1. SiCl3Br (Pmn2_1, #31): MACE-MPA-0+D3(BJ) (machine-learned potential) (remark: without LO-TO splitting) top zone-centre optical mode 564 cm^-1
2. zirconium tin oxide (ZrSnO4) (I-4m2, #119): PET-OMat-S+D3(BJ) (machine-learned potential) volume 14 Å3/atom
3. ruthenium nickel platinum phosphide (Ru4NiPt3P4) (P-43m, #215): DFT (r2SCAN) volume 14 Å3/atom
4. vanadium molybdenum tungsten oxide (V2MoWO10) (P-4, #81): BEEF-vdW (remark: not the ground state; doubtful: it relaxed to a cell whose proportions differ from the given one's by over 8%) mh* (harmonic average over directions) 2.432 m₀, maximum atom-resolved spin moment 0.929 μ_B
5. Na2LaTlI6 (R3), at 2 GPa: DFT (LDA) calculated minimum direct energy gap 2.811 eV
6. Y-Ir-In-Ga compound YIrInGa4 (P4/mmm, #123): HSE03+SOC calculated energy band gap 0.0 eV
7. SrCuAgPbSSe3 (P1, #1): hybrid DFT (HSE06) calculated minimum direct energy gap 0.853 eV
8. titanium hafnium molybdenum carbide (TiHf3Mo2C3) (P3m1, #156), at the lattice parameters of TiNb3Mo2C3: DFT (r2SCAN) density of electronic states g(E) within roughly 0.2 eV on either side of the Fermi level 0.849 states/eV per atom
9. cesium yttrium telluride (CsYTe2) (R3m, #160): PET-OMat-S (machine-learned potential) bulk elastic modulus 26 GPa
10. tantalum nickel silicide (TaNi2Si2) (I4/mmm, #139): DFT-PBEsol resistivity ρ at 300 K 26 μΩ cm
11. Cd2SPo (I-42d): DFT (r2SCAN) mh* (harmonic average over directions) 0.127 m₀
12. Sr-Cu-Al compound SrCu2Al (P6_3/mmc, #194): DFT (r2SCAN) density of electronic states g(E) within roughly 0.2 eV on either side of the Fermi level 0.434 states/eV per atom
13. zirconium platinum sulfide (ZrPtS4) (Cm, #8): optB86b-vdW calculated energy band gap 0.0 eV
14. magnesium titanium oxide (Mg6TiO8) (Fm-3m, #225): LDA+U (remark: doubtful) electron band mass 2.76 m₀
15. CuAgGe4P6 (Cm): DFT (LDA) (remark: doubtful: it includes the strain energy of another functional's geometry) mixing energy relative to CuGe2P3 and AgGe2P3 in the Imm2 structure 6.789 meV/atom
16. NaGeSb (P6_3mc, #186), biaxial ε∥ = +2%, (0001) plane: DFT-PBEsol volume 28 Å3/atom